Simulation summary

amorphous mixed oxide of indium, gallium and zinc in the atomic proportions 3:1:1, In atom (bonded to 5 O; to 6 O without the defect; 2.37 Å from the defect) at an O vacancy (charge +2; the missing O was bonded to 3 In and 1 Zn; nearest metals In at 2.2 Å, In at 2.4 Å, Zn at 2.7 Å, In at 2.7 Å and Zn at 2.9 Å) by LAK on r2SCAN geometries (remark: such values missed their lab check, which had only other elements; a learned potential made the glass) => nuclear quadrupole interaction constant C_Q(¹¹⁵In) -120 MHz
amorphous InGaZnO4 of low density (5.24 g/cm³), In atom (neighbours O at 2.03, 2.03, 2.13, 2.27 and 2.35 Å; nearest metal Zn at 3.08 Å; 3.29 Å from the defect) at an O vacancy holding one H (charge 0; as H on metal; the missing O was bonded to 2 In and 1 Ga; nearest metals Ga at 2.0 Å, In at 2.3 Å, In at 2.9 Å, Ga at 3.0 Å and In at 3.5 Å) by HSE06 on r2SCAN geometries (remark: a learned potential made the glass; it may ionize in a larger cell; this form is never the stable one in HSE06) => s-projected atomic spin population (PAW sphere) 0.012 electrons, p-orbital spin population in the atom's PAW sphere 0.005 electrons, local d spin magnetization in the PAW sphere 0.002 electrons
Cl/Si(111) (1 ML, one Cl on each top Si), Al atom (in C4H10AlO; bonded to O and C, and to Cl of the surface) of reacted AlMe2(OiPr) (split into C4H10AlClO (with Cl from the slab, with no bond to the surface) and CH3 (on Si)), surface concentration Γ = 0.87 nm⁻² by r2SCAN ΔSCF on r2SCAN+rVV10 geometries (remark: not checked against measurements; other products may be lower) => Al 2p3/2 CLS (ref. Al bonded to O and 2 C in gas-phase DMAI) 0.24 eV, initial-state part of the Al 2p3/2 shift (relative to Al bonded to O and 2 C in gaseous AlMe2(OiPr)) 1.29 eV, screening contribution to the Al 2p3/2 CLS vs. Al bonded to O and 2 C in gas-phase Me2AlOiPr -1.05 eV
Nb₄N₃ (space group I4/mmm), oxygen hopping between interstitial positions, host N pushed off its site and replaced by O in the relaxed initial state by DFT (r2SCAN) (remark: not checked against measurements; the lowest interstitial has a host atom off its site, which may take a high barrier to reach; in the undisturbed crystal it would dissolve less, bind to vacancies more strongly and perhaps move faster; a lower path may have been missed; reaching this path from the most stable site may cost more) => migration energy Em within the (001) plane excluding ZPE 3.35 eV, migration energy Em within the (001) plane including zero-point energy 3.34 eV
gas-phase reaction Ta(SiH3)F4 → TaF4 + SiH3 by a collision-limit estimate on r2SCAN-D4//PBE0-D3(BJ) (remark: not checked against measurements) => log10 of an upper bound on the high-pressure rate constant in s⁻¹ at 200 °C -5.8, log10 of an upper bound on the high-pressure rate constant in s⁻¹ at 300 °C -1.7, log10 of an upper bound on the high-pressure rate constant in s⁻¹ at 400 °C 1.2
LaAlO₃ glass, reaction Al-O + NH3 → Al-NH2 + H-O of one molecule with one Al-O bond, one representative 1.81 Å bond forming angles of 94°, 97° and 158° at O, with 4 O ligands on the attacked Al and 2 Al and 2 La on the leaving O by rev-vdW-DF2 on r2SCAN+rVV10 geometries (remark: not checked against measurements; a learned potential made the glass; other bonds change too; the search is unsure in glasses with a metal) => pre-reactive complex energy relative to the separated reactants (free molecule and empty glass) 0.66 eV
polar orthorhombic (Pca21) Hf0.5Zr0.5O2 with Sc on 9.38% of the cation sites and P on 9.38% of the cation sites, stress-free, one quasi-random Hf13Zr13Sc3P3O64 cell, lowest unconstrained path found for polarization reversal in 32 formula units by r2SCAN+rVV10 (remark: not checked against measurements; may be too low) => ferroelectric switching barrier 71.3 meV per formula unit
surface reaction SiH(CH₃)₃_ads → Si(CH₃)₃_ads + H_ads on Mo(110) with 5.3 × 10¹⁴ cm⁻² of preadsorbed I, surface cell area 1.12 nm² by harmonic transition-state theory on rev-vdW-DF2 (remark: this method missed its lab check on clean surfaces' barriers; may be too fast, as any rise to the separated fragments isn't counted) => log10(k1/s⁻¹), forward step, T = 200 °C 4.9, log10(k1/s⁻¹), forward step, T = 300 °C 5.9, log10(k1/s⁻¹), forward step, T = 400 °C 6.6
the reaction Al(CH3)2Cl* → Al(CH3)Cl* + CH3* on Al-terminated θ-CuAl2(001) precovered with 2.2 Me-amd per nm², 1.83 nm² cell, Me-amd: N,N'-dimethylacetamidinate by optB88-vdW//rev-vdW-DF2 (remark: the same calculation in rev-vdW-DF2 missed its lab check on clean surfaces' barriers; the layer has a lower arrangement that the search missed; the barrier may be too high, as the path starts above the reactants' lowest state; counts from the reactant's rearranged layer; the top may be too high, as its layer is in a higher form than the reactant's) => transition-state energy referenced to the vapor-phase reactant -0.54 eV
a-HfO₂/ML-WSe₂, W atom (bonded to 1 H at 2.05 Å and 5 Se at 2.50 to 2.53 Å; bonded to the added H; 3.1 Å into the monolayer WSe2 from the other interface) at a Se vacancy with added 2 H (charge +2; 1.3 Å into the monolayer WSe2 from the interface) in a stack by PBEsol ΔSCF on HSE06+D3(BJ) geometries (remark: atoms' shifts narrowly missed their lab check; one small model of the interface) => defect-induced shift in the W 4f binding energy of the same atom 0.52 eV, ΔEB^initial(W 4f) vs. the same atom without the defect 0.58 eV, final-state term of ΔEB(W 4f) relative to the same atom in the defect-free model -0.06 eV
α-AlF3(11-20), ligand transfer F* + AlCl(CH3)2 → Cl* + AlF(CH3)2, which hands Cl to a top Al atom (originally bonded to 5 F), 1.39 nm² cell by ωB97M-V//r2SCAN+rVV10 (remark: r2SCAN+rVV10 missed its lab check on barriers; a higher saddle may lie on the way; a lower path may exist) => activation energy from the adsorbed state 0.15 eV, energy of the transition state relative to the isolated reactants -1.80 eV, barrier for the reverse step, starting from the adsorbed products 0.21 eV
interstitially incorporated La in amorphous Ti₃₅Al₁₅N₅₀, inserted into the largest voids, then relaxed, average over sites by DFT (r2SCAN) (remark: this method missed its lab check; a learned potential made the glass; an estimate, as the glass settled further at some sites; single hops understate the barrier to diffusion) => insertion energy at the transition state of the easiest hop, with respect to bulk La 1.89 eV
OH/H-terminated AlN(101̄0) (one OH on each top-layer Al, one H on each top-layer N), W atom (in F6W; bonded to 6 F, and to O of the surface) of reacted WF6 (turned into F6OW (with O from the slab, on Al)), surface concentration Γ = 1.08 nm⁻² by r2SCAN+rVV10 (remark: the surface is metastable, as it has a lower form; other products may be lower) => d_min(W–F) 1.84 Å, d_max(W–F) 2.25 Å, r(W_ads–O_surf) 1.72 Å, height z (z = 0 at the top heavy atom of the adsorbate-free surface) 1.8 Å
3C-SiC (space group F-43m) doped with 3.0×10²¹ cm⁻³ S occupying 6.25% of the Si sites, regular array of uncharged dopant atoms, r2SCAN-optimized cell of the undoped host, site point group 3m, spin-orbit effects omitted by LAK on r2SCAN geometries (remark: not checked against measurements; another form is close in energy, and other methods may prefer it) => ΔE_VBM (doped minus undoped, host cores aligned) -0.076 eV, VBM spectral weight 83 %, VBM weight on S 3.7 %
oxidation of the Si-Si bond in the SiF₃-SiF₃ cluster (a model for silicon) by the HO₂⁻ anion in aqueous medium, stepwise oxidation mechanism, 3 additional explicit waters, etchant concentration 1 mol/L by LC-ωPBE-D3(BJ)/SMD//B3LYP-D4 (remark: this method missed its lab check; the change with temperature is unreliable) => common logarithm of the transition-state theory (TST) rate per bond per second in 1 molar etchant at 80 °C 5.3
NO_ads → N_ads + O_ads on the (111) surface of platinum by rev-vdW-DF2 => length of the breaking N-O bond in the transition state 1.86 Å, TS imaginary mode frequency with a frozen slab (absolute value) 332 cm⁻¹, net Bader charge of the adsorbate at the transition state -0.90 e, zero-point energy contribution to the forward activation barrier -0.05 eV
zinc-blende GaAs (space group F-43m), Ga on As's site next to interstitial H, charge 0, spin 1/2, about Cs symmetry, nucleus: Ga with 1 H at 1.69 Å and 3 Ga at 2.37 to 2.57 Å, part of the defect and with the most spin by DD-PBE0 on HSE06 geometries (remark: the isotropic part lacks core polarization) => isotropic hf interaction constant a of ⁶⁹Ga -41.5 MHz, anisotropic part (A∥ − a_iso)/2 of the ⁶⁹Ga hyperfine interaction 68.1 MHz
aqueous cleavage of the Si-C bond of SiF₃-C₆H₅ (a cluster model of a low-k film, as made or after a plasma) by F⁻, explicit solvation by 3 further H2O, 1 mol dm⁻³ etchant, by an associative mechanism by LC-ωPBE-D3(BJ)/SMD//B3LYP-D4 (remark: this method missed its lab check) => ΔG‡ at 25 °C (maximum rise in G from the reactants or any prior minimum) 119.4 kJ/mol, common logarithm of the transition-state theory (TST) rate per bond per second in 1 molar etchant at 25 °C -8.1
adsorbate-free Al(111) surface, ordered monolayer of the amine C12H27N (R-NH2 → RNH2*, R = dodecyl), 4.15 × 10¹⁴ molecules/cm², 2 per cell by optB88-vdW on rev-vdW-DF2 geometries (remark: not checked against measurements; noisy by about 0.05 eV) => work function of the surface without the monolayer 4.21 eV
tetragonal SrTiO₃ (space group I4/mcm), substitutional osmium on the titanium site, charge +1, spin 3/2, about C1 symmetry, nucleus: Os with 6 O at 1.93 to 1.96 Å, part of the defect and with the most spin by hybrid DFT (HSE06) (remark: transition-metal guests' couplings missed their lab check; much of the isotropic part may be the PAW potential's error; the PAW potential made test molecules' isotropic parts too large; some of the distortion may be the host's own; the orbital term is left out, and may be large; the isotropic part lacks core polarization; in a test radical the isotropic part was over 25% off the all-electron value) => A_iso(¹⁸⁹Os) -322 MHz
five-coordinate site of GaF₃(011̄2), reaction Ga* + 3 F* + 3 Hacnac(g) → Ga vacancy + Ga(acnac)3(g) + 3 HF(g) (acnac = 4-iminopent-2-en-2-olate) at a top Ga atom (originally bonded to 5 F), 2.01 nm² surface cell by r2SCAN+rVV10 (remark: this method missed its lab check on which materials etch) => overall reaction energy, normalised to the number of atoms removed 3.95 eV
hexagonal La2O3 (space group P-3m1), Sc on La's site, charge +1, spin 1/2, about Cs symmetry, nucleus: Sc with 4 O at 1.99 to 2.02 Å, part of the defect, 3.15 Å from the atom with the most spin by r2SCAN on HSE06 geometries (remark: not checked against measurements) => CQ(⁴⁵Sc) -31.7 MHz
a-GaZnO (Ga:Zn = 2:1), H atom (of a hydroxyl; nearest O at 0.963 and 2.61 Å; its O has Ga at 1.89 Å (which has 5 O)) at interstitial H (charge -1; as a hydroxyl; nearest metals Ga at 2.4 Å, Zn at 2.7 Å, Ga at 2.8 Å, Ga at 3.0 Å and Ga at 3.0 Å) by DFT (r2SCAN) (remark: such values missed their lab check, which had only other elements; a learned potential made the glass; metals trap two of the electrons) => C_Q(²H) 0.313 MHz, EFG asymmetry parameter η 0.05
RuF₅* → RuF₄* + F* on Ru-precovered, Al-terminated RuAl(100) (22.3 Ru/nm²), surface cell area 1.07 nm² by harmonic transition-state theory on rev-vdW-DF2 (remark: this method missed its lab check on clean surfaces' barriers; the layer has a lower arrangement that the search missed; counts from the reactant's rearranged layer; the layer is metastable; may be too fast, as any rise to the separated fragments isn't counted; further bonds break past the saddle) => log10 of the fraction of gas-phase collisions with the surface that lead to reaction at 300 °C 0.0